gaseous NbF5(thf) (name: pentafluoro(tetrahydrofuran)niobium) was studied in ωB97X-D3(BJ), where its largest F–Nb–O bond angle equals 180 degrees.